First-principles data

| Formula | Space group | Method | Mixing energy relative to Rb2CdSnTe4 and Cs2CdSnTe4 in the I-42m structure [meV atom⁻¹] |
|---|---|---|---|
| Cs3RbCd2Sn2Te8 | P222, no. 16 | HSE06 hybrid DFT | 1.626 |